DFT results

[SevenNet-l3i5 (machine-learned potential)] Sr2InRh3O8 in R3m: average volume per atom = 14.5 Å³/atom
[r2SCAN+rVV10] Zn₂SSe in I4̄2d: average volume per atom = 20.8 Å³/atom
[hybrid DFT (HSE06)] AgAuCl₆ in R3̄: average volume per atom = 25.4 Å³/atom
[DFT-PBEsol] Ge₅Si₃ in Pm, (001)-plane biaxial strain: +1.2%: average volume per atom = 22.0 Å³/atom
[GFN1-xTB (tight binding)] Al₃Ga₂P₄As in Imm2, at 2 GPa: average volume per atom = 21.3 Å³/atom
[DFT (r2SCAN)] Cd₈Pt₃Cu in Pm3̄m: average volume per atom = 21.3 Å³/atom
[DFT-PBEsol] PtIr₅ in P4/mmm: average volume per atom = 14.2 Å³/atom
[mBEEF] ZnMg₃N in Pm3̄m: average volume per atom = 15.3 Å³/atom